DFT results

| Compound | Symmetry | Method | Energy of formation [eV per atom] |
|---|---|---|---|
| ZrRuN2 | P-3m1, No. 164 | DFT (PBE) | -0.4 |
| InScO3 | R3m, No. 160 | r2SCAN meta-GGA | -2.8 |